DFT results

Within DFT-r2SCAN, Re on Cd's site in zinc-blende CdTe in F-43m (charge +1, atom: Cd with 4 Te at 2.82 to 2.93 Å, 4.6 Å from the defect) is found to have a Bader charge of Cd (ground state) of 0.59 e and a change in the Bader charge of Cd (from the perfect crystal) of -0.01 e.